[DFT-r2SCAN] orthorhombic Mg2AsN3 (space group No. 36): averaged LO-phonon energy E_LO = 90 meV
[DFT-r2SCAN] trigonal BaMg5As4 (space group No. 164): averaged LO-phonon energy E_LO = 27 meV
[DFT-r2SCAN] Y3CuSiS7 (space group P63): averaged LO-phonon energy E_LO = 34 meV
[DFT-r2SCAN] monoclinic Na2Sb4O7 (space group No. 15): averaged LO-phonon energy E_LO = 42 meV
[DFT-r2SCAN] BaNd2ZnS5 (space group I4/mcm): averaged LO-phonon energy E_LO = 32 meV
[r2SCAN+rVV10 and r2SCAN] Ca6Sb2AsP (space group P21/c): averaged LO-phonon energy E_LO = 21 meV
[DFT-r2SCAN] DyCuW2O8 (space group P-1): averaged LO-phonon energy E_LO = 48 meV
[DFT-r2SCAN] orthorhombic ZnTeO4 (space group No. 30): averaged LO-phonon energy E_LO = 66 meV
[DFT-r2SCAN] hexagonal Pb2(BO3)F (space group No. 176): averaged LO-phonon energy E_LO = 40 meV
[DFT-r2SCAN] tetragonal MgCdS2 (space group No. 115): averaged LO-phonon energy E_LO = 41 meV
[r2SCAN+U] Li2NiO3 (space group C2/m): averaged LO-phonon energy E_LO = 65 meV
[DFT-r2SCAN] tetragonal Ag2MgSnS4 (space group No. 111): averaged LO-phonon energy E_LO = 36 meV